First-principles data

Compound  Space group  Case  Functional  Remark  Result
ThAsS  P4/nmm  (101) surface, 10.7 Å film  r2SCAN  -  work function 4.0 eV
Y2IrSi2  C2/m  -  HSE06  -  density of states within about 0.4 eV of the Fermi level 0.465 states/eV per atom
ZrPt₄Au₄  #139  -  PBEsol  -  density of states within about 0.4 eV of the Fermi level 0.350 states/eV per atom
LiLa₂FeO₆  #148  -  AM05  not the ground state  largest spin moment on one atom 2.264 μB